First-principles data

GGA-PBEsol gives Ga2Sb2SeSTe4 (space group Imm2) a density of states within about 0.4 eV of the Fermi level of 0.372 states/eV per atom.
r²SCAN gives a neutral Rh-on-As antisite in Rh2As (space group Fm-3m) (24-atom cell) a density of states within about 0.4 eV of the Fermi level of 0.597 states/eV per atom.
GGA-PBEsol gives O substituting for N (site 3 of 3) in Hf4Nb2CN5 (space group P-3m1) (5% O) a density of states within about 0.4 eV of the Fermi level of 0.246 states/eV per atom.
WC predicts that V_Li[0] in cubic Ga2PdLi (space group Fm-3m) (32-atom cell) has a density of states within about 0.4 eV of the Fermi level of 0.246 states/eV per atom.
WC gives hexagonal Cu5Ca (space group P6/mmm) a density of states within about 0.4 eV of the Fermi level of 0.399 states/eV per atom.
r²SCAN gives Y_La in orthorhombic AuLa (space group Cmcm) (under -0.5% of biaxial strain in the (001) plane, 25% Y) a density of states within about 0.4 eV of the Fermi level of 0.734 states/eV per atom.
r2SCAN+D3(BJ)-ATM predicts that V2TaMoSi4 (space group Pmm2) has a density of states within about 0.4 eV of the Fermi level of 0.546 states/eV per atom.
LDA predicts that tetragonal titanium nitride (space group I4/mmm) (under +0.75% of biaxial strain in the (001) plane) has a density of states within about 0.4 eV of the Fermi level of 0.415 states/eV per atom.
GGA-PBEsol predicts that V_Ga[0] in trigonal GaInNAs (space group P3m1) (36-atom cell) has a density of states within about 0.4 eV of the Fermi level of 0.161 states/eV per atom.
LDA gives In_W (site 3 of 3) in trigonal W3TaS4Se4 (space group P3m1) (1 in 9) a density of states within about 0.4 eV of the Fermi level of 0.337 states/eV per atom.
GGA-PBEsol predicts that tetragonal Al2PN (space group P-4m2) (remark: doubtful) has a density of states within about 0.4 eV of the Fermi level of 0.097 states/eV per atom.
GGA-PBE gives orthorhombic Pt4Pd2Ge3 (space group Amm2) a density of states within about 0.4 eV of the Fermi level of 0.225 states/eV per atom.
optB88-vdW predicts that Se_S in ullmannite (nickel antimony sulfide) (1 in 8) has a density of states within about 0.4 eV of the Fermi level of 0.435 states/eV per atom.
optB88-vdW predicts that Bi_Ta in hexagonal MoTaS2Se2 (space group P-6m2) (1 in 4) has a density of states within about 0.4 eV of the Fermi level of 0.245 states/eV per atom.
LDA (VWN) gives RhSi (space group P21/c) a density of states within about 0.4 eV of the Fermi level of 0.156 states/eV per atom.
r²SCAN predicts that rock-salt LaSb (space group Fm-3m) has a density of states within about 0.4 eV of the Fermi level of 0.105 states/eV per atom.
r²SCAN gives Cd_Sn (site 4 of 4) in monoclinic Sn2CuAg5 (space group Pm) (25% Cd) a density of states within about 0.4 eV of the Fermi level of 0.282 states/eV per atom.
GGA-PBEsol predicts that Ga substituting for Pt in PtNiGeSi (space group Pmn21) (1 in 8) has a density of states within about 0.4 eV of the Fermi level of 0.324 states/eV per atom.
WC predicts that Co substituting for Ni (site 2 of 3) in Mn3PtNi8 (space group P4/mmm) (12.5% Co) has a density of states within about 0.4 eV of the Fermi level of 1.117 states/eV per atom, a spin polarisation near the Fermi level of 1.16 %, a net spin moment of the cell of 15.03 μB and a largest spin moment on one atom of 3.300 μB.
r²SCAN gives alpha-titanium (space group P6_3/mmc) a density of states within about 0.4 eV of the Fermi level of 1.156 states/eV per atom.
GGA-PBE predicts that a neutral B interstitial in PtZn2 (space group Fm-3m) (24-atom cell) has a density of states within about 0.4 eV of the Fermi level of 0.329 states/eV per atom.
GGA-PBEsol gives V_Li[0] (site 4 of 4) in rhombohedral PbZnRh2Li4 (space group R3m) (32-atom cell) a density of states within about 0.4 eV of the Fermi level of 0.355 states/eV per atom.
PBE+D3(BJ) gives trigonal Pt4Se5Te3 (space group P3m1) a density of states within about 0.4 eV of the Fermi level of 0.332 states/eV per atom.
GGA-PBEsol gives V_Zn[0] in C15 Zn2Hf (space group Fd-3m) (24-atom cell) a density of states within about 0.4 eV of the Fermi level of 0.944 states/eV per atom.
LDA gives tetragonal WHf3O8 (space group P-4m2) a density of states within about 0.4 eV of the Fermi level of 0.313 states/eV per atom.
PW91 gives In_Ag[0] in cubic InAg4Y (space group F-43m) (24-atom cell) (remark: doubtful) a density of states within about 0.4 eV of the Fermi level of 0.286 states/eV per atom.
GGA-PBE predicts that an atomically thin sheet of SnWS3Se has a density of states within about 0.4 eV of the Fermi level of 0.335 states/eV per atom.
GGA-PBE predicts that trigonal Al6Ag3Co (space group P3m1) has a density of states within about 0.4 eV of the Fermi level of 0.242 states/eV per atom.
LAK predicts that monoclinic Rh3Te4 (space group C2/m) has a density of states within about 0.4 eV of the Fermi level of 0.457 states/eV per atom.
rev-vdW-DF2 predicts that Se substituting for Te in a sheet of HfSiTe (under +0.5% of biaxial strain in its plane, 1 in 8) (remark: doubtful) has a density of states within about 0.4 eV of the Fermi level of 0.259 states/eV per atom.
r²SCAN predicts that C_N in hexagonal zirconium nitride (space group P6_3/mmc) (12.5% C) has a density of states within about 0.4 eV of the Fermi level of 0.246 states/eV per atom.
AM05 gives hexagonal Ga2FeHf6 (space group P-62m) a density of states within about 0.4 eV of the Fermi level of 0.978 states/eV per atom.